First-principles data

HSE06 predicts that an Si₂=S• centre in place of the Si₂=N• dangling bond near the interface of Si₃N₄ on the polar faces of GaN (2.5 Å inside the a-Si₃N₄ layer, measured from interface 2 with the N-face (0001̄) of GaN) (remark: one site in one model; this method missed its lab check) has an isotropic S-33 hyperfine coupling of the atom with the most spin (charge state +1) of 63.4 MHz.